## a-Si:H with C_H = 10 at.% (simulation cell: H12Si108), reaction Si-Si + HCl → Si-Cl + H-Si of one molecule with one Si-Si bond, at one 2.37 Å bond picked as typical, with the attacked Si bonded to 4 Si, and the leaving Si to 4 Si at angles of 90°, 96° and 116° to the bond, before the molecule comes
r2SCAN+rVV10 results
remark: a learned potential made the glass
Bader charge of the attacked Si: 0.00 e
Bader charge of the leaving Si: 0.03 e

## polar o-Hf0.5Zr0.5O2 co-doped on the cation sublattice with Ga (3.12%) and P (3.12%), unstressed, one Hf15Zr15GaPO64 special quasi-random structure, single-domain, long axis labelled 1, positive 3 along the polarization relative to the fluorite parent phase
LDA results
remark: not checked against measurements
piezoelectric constant e33: -1.56 C/m²
piezoelectric constant e31: -1.56 C/m²
piezoelectric constant e32: -1.68 C/m²
piezoelectric constant e15: -0.15 C/m²
piezoelectric constant e24: 0.79 C/m²

## GeH(GeH3)2-GeH3 germanium cluster model with its Ge-Ge bond oxidized by peroxyacetic acid and HF in aqueous solution, one-step oxidation mechanism, with 3 additional explicit waters, etchant as a preformed complex at 1 M
PBE0-D3(BJ)/SMD//B3LYP-D4 results
remark: this method missed its lab check
Gibbs energy of the reactant complex relative to the separated reactants (25 °C): 13.9 kJ/mol
Gibbs energy of the transition state relative to the separated reactants (2 Ge-O bonds form, Ge-Ge breaks, O-O breaks and H transfer, 25 °C): 126.9 kJ/mol
Gibbs energy of the product complex relative to the separated reactants (25 °C): -319.5 kJ/mol

## amorphous InGaZnO4 of low density (4.75 g/cm³), O atom (neighbours In at 2.05 Å (which has 4 O), In at 2.10 Å (5 O), In at 2.14 Å (3 O); 2.82 Å from the defect) at an O vacancy holding one H (charge 0; as H on metal; the missing O was bonded to 2 In and 1 Ga; nearest metals Ga at 1.8 Å, In at 2.3 Å, Zn at 2.9 Å, In at 3.0 Å and Ga at 3.1 Å)
r2SCAN results
remark: a learned potential made the glass; this form is never the stable one in HSE06
net s spin on the atom (in its PAW sphere): 0.012 electrons
net p spin on the atom (in its PAW sphere): 0.068 electrons